Computed values

compound  symmetry  system  functional  energy difference ΔE with respect to the unstrained lattice [meV/atom]  shear stress σs [GPa]
InGaAl₂N₄  Pm, no. 6  [001], [010] shear strain component = +1.5%  PBE  0.775  1.365